{"formula": "InPb3Te4", "sg": "Pm-3m", "xc": "DFT-r2SCAN", "V/N [Å³ per atom]": 34.0}
{"formula": "SrB2C2", "sg": "I4/mcm", "xc": "a search for other structures (r2SCAN, from learned potentials' guesses)", "energy of the lowest competing structure found in a search relative to this crystal [meV/atom]": 12}
{"formula": "PbAs2O6", "sg": "P2_1/m", "xc": "DFT-HSE06", "minimum vertical separation between the two lowest conduction bands near the CBM (HSE06, up to 5 eV) [eV]": 0.00}
{"formula": "InNd3B24", "sg": "Im-3m", "case": "H_i center", "xc": "DFT-r2SCAN", "remark": "4f moments left out", "binding energy of a single interstitial H atom [eV]": -1.46, "relaxation volume of one H interstitial [Å^3]": 3.7, "change in total magnetization of the cell upon insertion of one H atom [Bohr magnetons]": 0.00}